According to r²SCAN+rVV10, YReB₂(101) surface (Pnma) has a work function of 2.9 eV.
At the r²SCAN level, AlN: AlN with 1 C added, and 1 Al and 2 N removed, in charge state +1, structure bebcb9 shows an energy from the start of -1.87 eV.
According to HSE (33% exact exchange) with charged-cell correction, a crystal of GaP with zinc doping of 10^18.3 per cm³, thermally annealed at 625 °C following 800 °C growth at anion share 0.5 under hydrogen at 10^−1.5 bar has an acceptor level of 0.0474 eV.
At the r²SCAN level, InZrF₇ (P4₂nm) shows a formation energy of -3.5 eV/atom.
According to r²SCAN, BaAl₂Sn₂ (I4/mmm) has a net magnetic moment of 0.0 μB/atom.
At the r²SCAN level, the (11-21) surface of RuB (P-6m2) shows a surface energy of 2.8 J/m2.
At the learned potential, on a structure that it relaxed and DFT didn't level, LaCuBiSb(001) surface (P4/nmm) shows an adsorption energy of H by a learned potential, on a structure that it relaxed and DFT didn't of -0.18 eV, an adsorption energy of CH3 by a learned potential, on a structure that it relaxed and DFT didn't of 0.49 eV and an adsorption energy of H less that of CH3 by a learned potential, on a structure that it relaxed and DFT didn't of -0.67 eV.
According to r²SCAN, ZrPtAu (I4mm) has a density of 14.82 g/cm³, an energy above competing phases of 16 meV/atom, a cohesive energy of 5.89 eV/atom and a states at Fermi level of 0.35 per eV per atom.
According to r²SCAN, Y₂SiI (P-3m1) has a formation energy of -1.0 eV/atom.
At the PBE level, Ba₄Bi₂O (I4/mmm) shows a density of 6.14 g/cm³, an energy above competing phases of 7 meV/atom and a cohesive energy of 3.71 eV/atom.
At the RPBE level, PrRuSn(101) surface (Pnma) shows an adsorption energy of whole N2 in RPBE of -0.84 eV.
According to r²SCAN, CaNdNi₂ (P3m1) has a density of 5.05 g/cm³, an energy above competing phases of 4 meV/atom and a states at Fermi level of 0.50 per eV per atom.
According to r²SCAN, LiSnBr3 (R3c) has an electronic permittivity by r2SCAN of 4.36.
At the VASP (PBE) level, 1e15 cm⁻³ doped GeSi of thickness 0.95 µm (remark: an upper limit) shows a log10 of the tunnelling current at breakdown of -20 A/cm².
At the r²SCAN level, PaSi(021) surface (Cmcm) shows a work function of 4.0 eV.
According to PBE, Co₃As (Pm-3m) (no spin) has a volume of 11 Å³/atom.
According to r²SCAN, Na₆Cr₂O₉ (Fm-3m) has a density of 2.67 g/cm³, an energy above competing phases of -12 meV/atom and a cohesive energy of 4.25 eV/atom.
At the r²SCAN level, Li₆TlSbO₆ (R-3m) shows a volume of 10 Å³/atom.
At the r²SCAN+rVV10 level, TlBO₂ (Cmc2₁) shows a density of 6.93 g/cm³, an energy above competing phases of 64 meV/atom and a cohesive energy of 5.51 eV/atom.
According to the study of a defect (r²SCAN, against HSE06's band edges), a H interstitial (Hᵢ) in defect chalcopyrite HgGa₂S₄ has a defect's formation energy in mid-gap, under the growth that favours it of 0.69 eV.
At the HSE06+D3 level, BiCl₃ (P-3) shows a net magnetic moment of 0.0 μB/atom.
At the HSE (33% exact exchange) defect energies in mass action level, Na-doped SnSe (10^20.3 cm⁻³) grown at 700 °C with an anion share of 1 shows a log10 of the holes per cm³ of 20.30, a log10 of the compensating charge per cm³ of 18 and a supersaturation of 0.0858 eV.
At the r²SCAN level, CaAgP₃O₉ (P-1) shows a hole self-trapping energy of 1.08 eV and a depth of the self-trapped hole's level of 2.29 eV.
According to r²SCAN+U, at the ground state's structure, NaBaI₃ (R-3) has an estimated depth of Eu²⁺'s 5d level below the conduction band of 1.11 eV.
According to r²SCAN, DyNi₂Ge₂ (I4/mmm) (remark: 4f moments left out) has a net magnetic moment of 0.0 μB/atom.
At the DFT code (PBEsol) level, SiC: 4H-SiC with 2 C added and 1 Si removed, structure 11bdb8 shows an energy from the start of -3.40 eV.
At the VASP (PBE-TS) level, CFI-type SiO2 at 370 K and 4 bar (SF6 alone) shows a heat of adsorption of 43.3 kJ/mol and a barrier through the crystal of 1.33 RT.
At the DFT code (r²SCAN) level, SnS–SnSe alloy (10% SnSe) doped with K to 10^18.55 cm⁻³, grown at 400 °C, anion share 1 and a hydrogen partial pressure of 10^−1.5 bar, with a post-growth anneal at 400 °C (remark: hydrogen from H2 or its compound with the anion, whichever gives it the lower chemical potential) shows a log10 of the holes per cm³ of 19.79, a log10 of the solubility per cm³ of 18.69 and a supersaturation of -0.0193 eV.
According to r²SCAN, Li₅AgO₃ (C2/m) has a net magnetic moment of 0.0 μB/atom.
At the r²SCAN+rVV10 level, Tl2Ag2SiS4 (Ibam) shows a volume of 23 Å³/atom.
At the r²SCAN+rVV10 level, the (0001) surface of ThIr3Sn2 (P6/mmm) (another cut) (remark: perhaps lowered by a distortion) shows a surface energy of 1.6 J/m2.
According to r²SCAN, BeAl₂S₄ (I-4) has a net magnetic moment of 0.0 μB/atom.